When a single H adatom on uncoated NiAl(110) is calculated with rev-vdW-DF2 (remark: the same calculation in r2SCAN+rVV10 missed its lab check on barriers), the adatom migration barrier for hopping in the most favorable direction is 0.202 eV and the Ea for hopping along the second-fastest diffusion direction is 0.699 eV.